First-principles data

We ran PET-MAD-S 1.6 (machine-learned potential) on Al2 Si4 Ta3 [No. 5] and found that its isotropic shear modulus μ (Hill approximation) is 111.0 GPa, its Young's modulus E in the Hill approximation is 268.1 GPa, its Hill-averaged Poisson ratio is 0.207, its longitudinal sound velocity v_l (polycrystalline) is 5.842 km s⁻¹, its polycrystalline shear wave velocity is 3.550 km s⁻¹ and its Debye characteristic temperature from elastic data is 475.1 K. We ran DFT-PBEsol on Ir1 Ti5 [No. 65] and found that its B_0 is 147 GPa. We ran DFT-r2SCAN on Al5 As3 In2 N4 [No. 8] (remark: without LO-TO splitting) and found that its maximum zone-center phonon frequency (no LO-TO splitting) is 704 1/cm. We ran r2SCAN+rVV10 on Hf2 S3 Se3 W1 [No. 156] (remark: without LO-TO splitting) and found that its maximum zone-center phonon frequency (no LO-TO splitting) is 347 1/cm. We ran EAM (force field) on AgNi5 [Cmmm] and found that its frequency of the highest optical mode at Γ in the computed cell is 285.5 1/cm. We ran rVV10 on Ga3 Ge3 S2 Sb3 Se1 [No. 157] (+1% uniaxial strain parallel to [11-20]) and found that its lowest optical phonon frequency at Γ (imaginary shown as negative) is 50.67 1/cm. We ran TM on Y2TiInN [P4/mmm] (on the lattice of Y2HfInN) and found that its net magnetization is 0.24 Bohr magnetons per atom. When Ge1 K1 Sb1 [No. 186] is calculated with DFT-r2SCAN, the directional harmonic mean hole mass ⟨1/m_h*⟩⁻¹ is 0.292 m_e. When Br1 F3 Sn2 [No. 63] is calculated with DFT (LDA), the atomic volume is 19.4 Å³ per atom. When Mo2GaC MAX phase [P63/mmc] (-1% biaxial strain in the (0001) plane) is calculated with DFT-PBEsol (remark: without LO-TO splitting), the maximum zone-center phonon frequency (no LO-TO splitting) is 654 1/cm. When Cu3 Ta1 [No. 123] (in the unit cell of FeCu3) is calculated with DFT-r2SCAN, the D(E) averaged from about 0.4 eV below to about 0.4 eV above E_F is 1.196 states/eV per atom and the frequency of the highest optical mode at Γ in the computed cell is 254.6 1/cm. We ran SevenNet-l3i5 (machine-learned potential) on Si5CGe4 [R3m] (-1% uniaxial strain along [0001]) and found that its strain energy per atom is 0.877 meV per atom and its stress along the uniaxial loading direction (positive for tension) is -1.435 GPa. When monoclinic WO3 [P21/c] is calculated with DFT-r2SCAN (remark: doubtful: two programs disagree under PBEsol), the mean nearest-neighbour (NN) spacing is 1.790 Å and the shortest O–neighbor distance in the first coordination shell is 1.774 Å. When Si1 Y1 Zn2 [No. 38] (in the unit cell of YZn2Ga) is calculated with DFT (LDA), the D(E) averaged from about 0.2 eV below to about 0.2 eV above E_F is 0.319 states/eV per atom. When La1 Pt2 Ti1 Zn1 [No. 119] (+1.5% (100) biaxial strain) is calculated with r2SCAN+SOC, the D(E) averaged from about 0.2 eV below to about 0.2 eV above E_F is 0.921 states/eV per atom. When CaSiF6 [Fm-3m] is calculated with vdW-DF-cx, the calculated electronic band gap is 7.42 eV.